DFT results

* SrCaMgAs2 (space group Cmc2_1), (130) slab: r2SCAN+rVV10 surface energy γ 0.9 J/m²
* La2IrO6 (space group P2_12_12_1): r²SCAN ρ_calc 7.11 g/cc, energy above the lowest-energy combination of other phases 15 meV atom⁻¹, cohesive energy 6.02 eV atom⁻¹
* YMn2B6 (space group Immm): r²SCAN mean atomic volume 9 Å3/atom
* MgNi2-type NbZn2, (10-10) slab: r²SCAN E_vac − EF 4.3 eV
* Li3Fe3OF7 (space group Cc): r²SCAN ρ_calc 3.64 g/cc, energy above the lowest-energy combination of other phases 99 meV atom⁻¹, cohesive energy 4.48 eV atom⁻¹
* Ca8Y (space group I4/mmm): derived from VASP (r2SCAN) and from the RPA on formation and cohesion (on r2SCAN's orbitals) absolute difference between the RPA and DFT formation energies 0.005 eV atom⁻¹
* Hf4NiGa (space group P4/mcc), (102) surface: r²SCAN surface energy γ 2.1 J/m²
* BaHf(PO4)2 (space group C2/m): r2SCAN0 magnetic moment per atom 0.0 μB/atom